Calculated properties

Calculations on neutral interstitial Ar in TlGaO₂ (No. 46) (32-site supercell, all Δμ = 0 relative to the elemental phases) with GGA-PBEsol yield a formation enthalpy of 3.63 eV. With r2SCAN meta-GGA, we obtain for the (112̄0) CaMg₂PBi surface (No. 156) (8.9 Å slab) a valence band maximum below the vacuum level of 4.37 eV. With GGA-PBEsol, we obtain for GaIn₄AsPSb₃ (No. 6) a calculated band gap of 0.00 eV. Calculations on L12 TiRh₃ with LDA (VWN) yield an electronic DOS in a window of about ±0.4 eV centered on the Fermi energy of 0.928 states/eV per atom. Calculations on Ca₃Au₄Ge₂ (No. 12) with r²SCAN+SOC (remark: doubtful: it includes the strain energy of another functional's geometry) yield a formation energy per atom of -0.76 eV/atom. With DFT-LDA, we obtain for the (101) TiW₂ surface (No. 139) (11.9 Å slab) a calculated band gap of 0.00 eV. Calculations on the (101) Hf₅AlPb₂ surface (No. 140) (7.4 Å slab) with r2SCAN meta-GGA yield a work function of 3.67 eV. Calculations on Sb replacing Bi in YBiO₃ (No. 161) (1/6 substitution) with HSE06 hybrid DFT yield a substitution energy E_sub of -0.20 eV.